With rev-vdW-DF2, we obtain for CHCHCCHO adsorbed on Ru(10-15) (remark: this method missed its lab check) an E_form (ref. CH₄(g), H₂O(g), H₂(g)) of 3.12 eV.
With optB88-vdW//rev-vdW-DF2, we obtain for atomic Si adsorbed on Mo(110) precovered with 14.3 Si per nm² (1.12 nm² cell) (remark: the same calculation in rev-vdW-DF2 missed its lab check on clean surfaces; the surface itself rearranges; the layer rearranges into a higher form than its reference, and a lower one may exist) a ΔE_form (ref. SiH₄(g) and H₂(g)) of -0.01 eV and a change in E_ads with respect to the pristine surface (positive = less strongly bound) of 1.04 eV.